Computed values

Ta4Al3GaB4 in Cm, monoclinic was studied in SG4, where its atomic volume equals 12 A^3/atom.
Within PET-OMAD-S (machine-learned potential), CuPt-ordered GaP0.5As0.5 is found to have an elastic tensor component C44 of 36.39 GPa, a Poisson's ratio (Hill) of 0.259, an empirical Vickers hardness estimate of 6.193 GPa, a longitudinal sound speed in the polycrystalline material of 5.145 km/s, a polycrystalline shear wave velocity of 2.934 km/s and a θ_D^el of 349.8 K.